First-principles data

[DFT (r2SCAN)] tungsten silicide (I4/mmm), migration of the phosphorus interstitial, P replacing Si by kick-out, maximum-energy transition state for migration along [001], coordination of P: 2 Si + 2 W: lower P vibrational frequency ħω normal to the jump path in a rigid host lattice = 49 meV, upper local-mode energy ħω_⊥ of phosphorus transverse to the path (frozen host) = 65 meV
[DFT (r2SCAN)] palladium (Fm-3m), P–vacancy complex, phosphorus with 8 Pd in its first coordination shell (remark: run without spin, though r2SCAN would give the crystal moments): lowest of the three local vibrational mode energies of P (host atoms fixed) = 18 meV, second-lowest of the three local vibrational mode energies of P (host atoms fixed) = 21 meV, energy of the highest of the three local vibrational modes of P in a frozen host lattice = 25 meV
[DFT (r2SCAN)] moly disilicide (I4/mmm), migration of the phosphorus interstitial, P replacing Si by kick-out, maximum-energy transition state for long-range migration in all three dimensions, coordination of P: 2 Si + 4 Mo, host Si shifted off lattice sites: lower P vibrational frequency ħω normal to the jump path in a rigid host lattice = 57 meV, upper local-mode energy ħω_⊥ of phosphorus transverse to the path (frozen host) = 58 meV